Crystal, Symmetry, Case, Functional, Result
KNa2PO3S, #8, under biaxial strain of -1% in the (001) plane, GGA-PBEsol, theoretical band gap E_g 3.98 eV
Ca4AsPO, #107, -, r²SCAN, formation enthalpy -1.93 eV atom⁻¹
Sn8S3SeTe4, R-3m, -, PET-OMat-S (machine-learned potential), mean atomic volume 29.1 Å^3/atom
L12 TiPt3, -, under 8 GPa pressure, HSE06, average DOS within approximately ±0.2 eV of the Fermi level 0.204 states/eV per atom; Fermi-surface average of v_F 3.806 10⁵ m/s